{"compound": "In4Ta11", "space_group": "#10", "method": "DFT-r2SCAN", "K_0 [GPa]": 180}
{"compound": "silver trifluoromethanesulfonate (AgCSO3F3)", "space_group": "#148", "method": "r²SCAN+rVV10", "K_0 [GPa]": 17}
{"compound": "GdH2Cl", "space_group": "#166", "method": "r²SCAN+rVV10", "K_0 [GPa]": 40}
{"compound": "Cu3Y7Te12", "space_group": "#1", "method": "DFT-r2SCAN", "K_0 [GPa]": 39}
{"compound": "CrSO4·3H2O", "space_group": "#9", "method": "r²SCAN+U", "K_0 [GPa]": 42}
{"compound": "In2AsS", "space_group": "#123", "method": "r²SCAN+rVV10", "K_0 [GPa]": 76}
{"compound": "Ga3Sc9O2", "space_group": "#164", "method": "DFT-r2SCAN", "K_0 [GPa]": 94}
{"compound": "SnSc2O", "space_group": "#62", "method": "DFT-r2SCAN", "K_0 [GPa]": 80}
{"compound": "Cd(HF2)2", "space_group": "Fddd", "method": "r²SCAN+rVV10", "K_0 [GPa]": 77}
{"compound": "Cu8V7ReO32", "space_group": "Cm", "method": "r²SCAN+U+rVV10", "K_0 [GPa]": 92}
{"compound": "Ga7Sn8OsF40", "space_group": "P-1", "method": "DFT-r2SCAN", "K_0 [GPa]": 26}
{"compound": "PtAsP", "space_group": "#198", "method": "DFT-r2SCAN", "K_0 [GPa]": 171}
{"compound": "Sc4Sb3", "space_group": "I-43d", "method": "r²SCAN+rVV10", "K_0 [GPa]": 78}
{"compound": "Rh6Sc2B", "space_group": "#225", "method": "DFT-r2SCAN", "K_0 [GPa]": 214}
{"compound": "Ga2BeTe4", "space_group": "#82", "method": "r²SCAN+rVV10", "K_0 [GPa]": 41}
{"compound": "Ti3N2", "space_group": "#71", "method": "r²SCAN+rVV10", "K_0 [GPa]": 219}
{"compound": "FeDyBr", "space_group": "#166", "method": "DFT-r2SCAN", "K_0 [GPa]": 29}
{"compound": "Ca8La8Mn7Fe8ScO48", "space_group": "P1", "method": "r²SCAN+U", "K_0 [GPa]": 181}
{"compound": "Rh3YB2", "space_group": "#191", "method": "r²SCAN+rVV10", "K_0 [GPa]": 231}
{"compound": "ZnAg2GeTeS3", "space_group": "#1", "method": "r²SCAN+rVV10", "K_0 [GPa]": 52}
{"compound": "HgZnSiS4", "space_group": "I-4", "method": "DFT-r2SCAN", "K_0 [GPa]": 44}
{"compound": "PdFe15Rb16F48", "space_group": "#69", "method": "r²SCAN+U", "K_0 [GPa]": 73}
{"compound": "VMg3LiO5", "space_group": "#8", "method": "r²SCAN+U+rVV10", "K_0 [GPa]": 165}
{"compound": "vanadium aluminum carbide MAX phase", "space_group": "#194", "measured": "bulk modulus 152 GPa (sound velocities)", "method": "DFT-PBEsol", "K_0 [GPa]": 184}
{"compound": "ScNH3Cl3", "space_group": "#2", "method": "DFT-r2SCAN", "K_0 [GPa]": 12}
{"compound": "Ba4Sb2O", "space_group": "#107", "method": "r²SCAN+rVV10", "K_0 [GPa]": 37}
{"compound": "InMgLiSe3", "space_group": "#8", "method": "r²SCAN+rVV10", "K_0 [GPa]": 40}
{"compound": "WV7Sr16O32", "space_group": "#123", "method": "r²SCAN+U", "K_0 [GPa]": 133}
{"compound": "ZnHf3O", "space_group": "#63", "method": "r²SCAN+rVV10", "K_0 [GPa]": 165}
{"compound": "Ag3PrTe3", "space_group": "#148", "method": "DFT-r2SCAN", "K_0 [GPa]": 38}
{"compound": "Bi2Sr3O", "space_group": "#63", "method": "r²SCAN+rVV10", "K_0 [GPa]": 39}
{"compound": "MoW6Ta3", "space_group": "#123", "method": "DFT-r2SCAN", "K_0 [GPa]": 281}